Computed values

crystal, symmetry, method, states at the Fermi level [per eV per atom]
ScFe₄As₁₂, #204, DFT (r2SCAN), 0.25
La3SnTe2, Immm, r²SCAN+rVV10, 0.37
Mg3In2Bi, P4/mmm, DFT (r2SCAN), 0.39
SrPd₄As₂, #65, DFT (r2SCAN), 0.40